formula; symmetry; case; method; result; observed
ordered In0.25Ga0.75N; Pmn21; -; a thermal average over PBEsol's bands (fitted to HSE06's); m*_cond (electrons, HSE06 bands) 0.182 m₀; -
ruthenium tetraphosphide; P41212; start: r²SCAN, carriers: holes; G₀W₀@r2SCAN, with spin-orbit coupling where it matters, averaged at 300 K, over all directions; average hole effective mass (G0W0) 0.92 m₀; -
Cs4BiSb3(101); P21; -; r2SCAN meta-GGA; E_surf 0.1 J m⁻²; -
LuPd2Ag2; Cmmm; spin-orbit: if heavy; Ziman's formula (on r2SCAN's electron-phonon coupling, with PBEsol's spin-orbit correction); phonon-limited TCR at 300 K (r2SCAN, including any SOC correction) 0.349 % per K; -
AlB2-type BaGa2(11-22); -; -; r2SCAN+rVV10; E_vac − EF 3.0 eV; -
Zr3Al3N; Fd-3m; -; r2SCAN meta-GGA; average volume per atom 16 Å³ per atom; -
Hg3InS4; I-42m; -; GGA-PBEsol; "shear modulus μ 9 GPa; E 26 GPa"; -
BaMgZnSb2; P3m1; -; r2SCAN meta-GGA; "density ρ 5.08 g/cm^3; formation energy ΔEcp relative to the most competing phases 30 meV per atom; crystal binding energy relative to isolated atoms 2.84 eV atom⁻¹"; -
lanthanum tritelluride; Cmcm; -; r2SCAN meta-GGA; bulk modulus K 33 GPa; -
Li2Ca5MgSc4O11; R3m; -; r2SCAN meta-GGA; average volume per atom 13 Å³ per atom; -
CsScHf7O16(102); P1; -; r2SCAN meta-GGA; E_surf 1.0 J m⁻²; -
NdCrB4; Pbam; -; r2SCAN meta-GGA; ΔEf -0.6 eV atom⁻¹; -
Rb6PdGe4Cl24; C2/m; -; r2SCAN+rVV10; "density ρ 2.91 g/cm^3; formation energy ΔEcp relative to the most competing phases 30 meV per atom; crystal binding energy relative to isolated atoms 3.15 eV atom⁻¹"; -
Mg3CdSb8; C222; -; r2SCAN+rVV10; average volume per atom 31 Å³ per atom; -
Zn3TiVN5(010); P21; -; r2SCAN meta-GGA; E_surf 1.6 J m⁻²; -
InAs2Se6(10-1); C2/c; -; r2SCAN+rVV10; E_surf 0.2 J m⁻²; -
zirconium tungstate; P-31c; -; r2SCAN meta-GGA; bulk modulus K 23 GPa; ZrW2O8 (cubic, P213): bulk modulus = 72.5 GPa
skutterudite rhodium triantimonide; -; -; r2SCAN meta-GGA; net magnetization 0.0 μB/atom; -
MgIr8Al7; P4/mmm; -; Ziman's formula (on r2SCAN's electron-phonon coupling, with PBEsol's spin-orbit correction); phonon-limited TCR at 300 K (r2SCAN, including any SOC correction) 0.404 % per K; -
ordered Hf0.25Zr0.75O2; I-42m; -; r2SCAN meta-GGA; "shear modulus μ 67 GPa; E 180 GPa"; -
rhombohedral cesium germanium trichloride; -; -; HSE06 hybrid DFT; calculated band gap Eg 2.4 eV; -
ordered Cd0.5Zn0.5In2SnAs4; P-42m; -; HSE06 hybrid DFT; calculated band gap Eg 0.3 eV; -
BiNbO4; C2/c; -; HSE06 hybrid DFT; calculated band gap Eg 3.7 eV; BiNbO4 (phase not stated): band gap = 2.6 eV
ZnGaON; P3m1; temperature: 300; r2SCAN meta-GGA; "lattice thermal conductivity along the most conductive direction at 300 K (BTE, r2SCAN) 74.57 W/m·K; r2SCAN-BTE orientationally averaged lattice thermal conductivity at 300 K in the isotopically pure limit 75.80 W/m·K; Γ_4ph/Γ_total of heat-carrying phonons at 300 K (r2SCAN, BTE) 7.0 %; phonon mean-free-path at a normalised accumulated thermal conductivity of 0.5 at 300 K (Peierls–Boltzmann equation, r²SCAN) 372.7 nm; r2SCAN phonon thermal conductivity in the a direction at 300 K from Boltzmann transport theory 74.57 W/m·K; lattice thermal conductivity along the b axis at 300 K (BTE, r2SCAN) 74.57 W/m·K"; -
Sc2Au5Al; P4/mmm; -; r2SCAN meta-GGA; "density ρ 12.73 g/cm^3; formation energy ΔEcp relative to the most competing phases 141 meV per atom; crystal binding energy relative to isolated atoms 4.21 eV atom⁻¹; DOS at EF 0.56 per eV per atom"; -
KSiB3(0001); R-3m; -; r2SCAN+rVV10; E_surf 1.0 J m⁻²; -
MgCd5As4; Pbca; -; HSE06 hybrid DFT; calculated band gap Eg 0.6 eV; -
ordered Ge0.5Si0.5F3(001); C2/c; -; r2SCAN+rVV10; E_surf 0.4 J m⁻²; -
Ti6Sn7O26; C2/c; -; TASK; calculated band gap Eg 3.6 eV; -
Cs3KSnO4; P21/c; -; r2SCAN meta-GGA; ΔEf -1.6 eV atom⁻¹; -
MgAl2SiP4; I-42m; -; r2SCAN+rVV10; net magnetization 0.0 μB/atom; -
Na2LiTaNb2O6; R3m; -; r2SCAN meta-GGA; average volume per atom 10 Å³ per atom; -